DFT results

With r²SCAN+rVV10, we obtain for a surface O atom (bonded to Zn, and to Si of the adsorbate; 0.1 Å above the adsorbate-free surface's top heavy atom) beside the adsorbed product of the step O-H* + SiMe3(NMe2) → O-SiMe3* + HNMe2 on hydroxylated wurtzite ZnO(0001) surface with 5.6 OH per nm² in bridge sites (surface coverage 0.92 nm⁻²) (remark: the slab has an unscreened polarization field; the product may have lower forms) a d_O-Zn of 2.09 Å and a surface–adsorbate O–Si bond length of 1.63 Å.

With r²SCAN+rVV10, we obtain for a surface O atom (bonded to Zn and Ga, and to Al of the adsorbate; 0.5 Å below the adsorbate-free surface's top heavy atom) beside intact adsorbed AlCl3 on amorphous InGaZnO4 with 6.9 OH per nm² (coverage 0.86 per nm²) (remark: one small patch, and a learned potential made the glass; the surface is metastable, as it has a lower form; a bond of the surface opens) a d_O-Zn of 1.90 Å, a d_O-Ga of 1.92 Å and a surface–adsorbate O–Al bond length of 1.74 Å.